hydroxyl-covered monoclinic ZrO2(-111) with a bridging OH density of 4.5 × 10¹⁴ cm⁻², surface Zr atom (bonded to 6 O, and to Cl of the adsorbate; 1.5 Å below the adsorbate-free surface's top heavy atom; one of 2 alike) beside the adsorbed product of the step O-H* + HfCl4 → O-HfCl3* + HCl, coverage 0.75 × 10¹⁴ cm⁻² by PBEsol ΔSCF on r2SCAN+rVV10 geometries (remark: its lab check passed, but had no case like this; its calibration, in a metal, may not carry over; the product may have lower forms; less sure for a transition metal in a compound) → BE(Zr 3d5/2) relative to E_vac of the surface prior to adsorption (single-line experimental calibration) 185.65 eV